First-principles data

Task: estimate the DFT (PBEsol) result for MgNbIrZn in F-43m (remark: doubtful: the gap is so narrow that the bands may be crossed or inverted).
Answer: computed E_g 0.12 eV